DFT results

With r2SCAN, we obtain for NaBiP₂S₆ (P1, no. 1) an average QTAIM charge of Na of 0.88 e, an average QTAIM charge of Bi of 1.45 e, an average QTAIM charge of P of 1.32 e and an average QTAIM charge of S of -0.83 e.

With r2SCAN, we obtain for Ag2Zn3Al2 (C2/m) an electronic DOS at the Fermi energy of 0.30 per eV per atom.

With r²SCAN+U, we obtain for Sr₂BiCrO₆ (C2/m, no. 12) an elastic tensor component C11 of 260 GPa, an elastic tensor component C12 of 79.7 GPa, an elastic tensor component C13 of 113 GPa, an elastic tensor component C22 of 259 GPa, an elastic tensor component C23 of 96.5 GPa and an elastic tensor component C33 of 260 GPa.

With r²SCAN+rVV10, we obtain for HgIn4I2Cl2 (C2/m) an electron effective mass of 0.42 mₑ.

Calculations on Pt6CuGa (P4/mmm) with r2SCAN yield a mean imaginary part of the interband dielectric function from 800 to 2500 nm of 43.

Calculations on C₁₂H₁₁N₅O₆S (P1̄, no. 2) with r²SCAN+rVV10 yield a S-site V_zz of 4.85 ×10²¹ V/m², an EFG asymmetry (S) of 0.46, an absolute value of the nuclear quadrupole coupling constant of sulfur of 8.14 MHz and a highest pure quadrupole resonance frequency of sulfur of 4.21 MHz.

With r2SCAN, we obtain for Rb₂SbB₃O₈ (P2₁/c, no. 14) an elastic tensor component C46 of 14.5 GPa.

With r2SCAN, we obtain for EuPdPt (Imma) a μ_Eu of 6.84 Bohr magnetons, a μ_Pd of -0.05 Bohr magnetons and a μ_Pt of -0.07 Bohr magnetons.

Calculations on C₁₀H₉CdNO₈ (P1̄, no. 2) with r²SCAN+rVV10 yield an electron effective mass of 18.00 mₑ.

Calculations on Mn₄Co₃ (R3̄, no. 148) with r2SCAN yield a Co-site V_zz of 2.38 ×10²¹ V/m², an EFG asymmetry (Co) of 0.52, an absolute value of the nuclear quadrupole coupling constant of cobalt of 24.2 MHz and a highest pure quadrupole resonance frequency of cobalt of 5.03 MHz.

Calculations on Rb₃Pu₂Br₈ (C2/m, no. 12) with r²SCAN+U yield a spin polarization of the current of 100 %.

With r²SCAN+rVV10, we obtain for C₁₁H₁₆N₂O₄S (P2₁, no. 4) a minimum hydrogen–nitrogen bond distance d_min of 1.02 Å, a minimum carbon–hydrogen bond distance d_min of 1.09 Å, a minimum carbon–oxygen bond distance d_min of 1.22 Å, a minimum carbon–nitrogen bond distance d_min of 1.32 Å and a minimum carbon–sulfur bond distance d_min of 1.80 Å.

With r²SCAN+rVV10, we obtain for SmAuSb₂ (P4/nmm, no. 129) a real permittivity ε′ at 633 nm of 5.5 and an ε_2 at 633 nm of 24.

Calculations on Mg₂FeV₃O₁₁ (P1̄, no. 2) with r²SCAN+U yield an average QTAIM charge of Mg of 1.77 e, an average QTAIM charge of Fe of 1.99 e, an average QTAIM charge of V of 2.32 e and an average QTAIM charge of O of -1.14 e.

Calculations on beta-UO2(SO4) (P21/c) with r2SCAN yield a uranium 6d occupation number per atom of 1.7, a normalized first moment of the occupied U 6d projected density of states about the VBM of -3.76 eV, a uranium 5f occupation number per atom of 2.6, a normalized first moment of the occupied U 5f projected density of states about the VBM of -1.82 eV, a sulfur 3p occupation number per atom of 1.2 and a normalized first moment of the occupied S 3p projected density of states about the VBM of -6.17 eV.

Calculations on Co5NiGa6 (Cmmm) with r2SCAN yield a gallium 4p occupation number per atom of 2.4 and a normalized first moment of the occupied Ga 4p projected density of states about E_F of -4.74 eV.

With r²SCAN+U, we obtain for Ac₃ZnFe₂O₉ (P3̄m1, no. 164) a spontaneous magnetization of 0.56 T and a spin polarization at E_F of 100 %.

With r²SCAN+rVV10, we obtain for C₁₁H₁₈Cl₃N₂NbO₂ (P1̄, no. 2) an atomic volume of 10.4 Å³/atom.

With r²SCAN+U, we obtain for Ca₉Y₃Co₄O₂₄ (P1, no. 1) a bulk modulus of 114 GPa.

Calculations on the 193Ir nuclear gamma resonance (NGR) spectrum of CrRhIr (I4mm, no. 107) with r2SCAN yield an Ir Mössbauer isomer shift with respect to iridium metal of 0.93 mm/s.

Calculations on Sr₂LaSi₆ (P6/mmm, no. 191) with r2SCAN (remark: elastically unstable) yield a density ρ of 3.98 g cm⁻³.

With r2SCAN, we obtain for Zr₃AuAl₃Si₂ (P6̄2m, no. 189) an avg. Bader vol. (Zr) of 15.2 Å3, an avg. Bader vol. (Au) of 29.9 Å3, an avg. Bader vol. (Al) of 9.4 Å3 and an avg. Bader vol. (Si) of 26.3 Å3.

Calculations on full-Heusler Co₂FeSi with r2SCAN yield an imaginary dielectric function ε_2 (interband only) at 0.5 eV of 1.5, an imaginary dielectric function ε_2 (interband only) at 0.75 eV of 0.49, an imaginary dielectric function ε_2 (interband only) at 1 eV of 0.33, an imaginary dielectric function ε_2 (interband only) at 1.25 eV of 0.29, an imaginary dielectric function ε_2 (interband only) at 1.5 eV of 2.5 and an imaginary dielectric function ε_2 (interband only) at 2 eV of 22.

With r2SCAN, we obtain for SrRuPdAs₂ (I4̄m2, no. 119) an electronic DOS at the Fermi energy of 0.69 per eV per atom.